(111) surface of iridium with 25% of its fcc hollows occupied by oxygen in a 2×2 superstructure, surface Ir atom (bonded to H and 9 Ir, and to Si of the adsorbate; 1.1 Å below the adsorbate-free surface's top heavy atom) beside reacted SiH4 (split into SiH2 (on Ir and O) and 2 × H (on Ir)), θ = 0.98 nm⁻² by RPBE ΔSCF on r2SCAN+rVV10 geometries (remark: its lab check passed, but had no case like this; other products may be lower) -> Ir 4f7/2 core-level binding energy relative to E_F (calibrated against one experimental peak) 60.71 eV, Ir 4f7/2 binding energy shift relative to the substrate peak -0.10 eV